DFT results

| Formula | Case | Functional | Remark | Result |
|---|---|---|---|---|
| amorphous In-Ga-Zn-O (In:Ga:Zn = 2:1:3) | Zn atom (bonded to 4 O; 3.37 Å from the defect) at interstitial H (charge -1; as a hydroxyl; nearest metals Zn at 2.5 Å, Zn at 2.6 Å, In at 2.8 Å, Ga at 3.0 Å and In at 3.2 Å) | r2SCAN meta-GGA | not checked against measurements; a learned potential made the glass; it may ionize in a larger cell; metals trap two of the electrons, and in HSE06 such forms are almost never as stable as charge +1; includes a lasting rearrangement of the glass; without the cell's charged background, about 0.2 eV higher per unit of positive charge; with the core hole its sign may differ | initial-state Zn 1s binding-energy shift (relative to its element's mean in the defect-free film) -0.40 eV; initial-state Zn 1s binding-energy shift (relative to the same atom without the defect) -0.47 eV |
| amorphous indium-gallium oxide (1:5 In:Ga) | O atom (bonded to 3 Ga at 1.88 to 1.97 Å), undefected host, quenched structure no. 4 | HSE06 on r2SCAN geometries | such values missed their lab check; a learned potential made the glass | quadrupole coupling C_Q of ¹⁷O 5.07 MHz |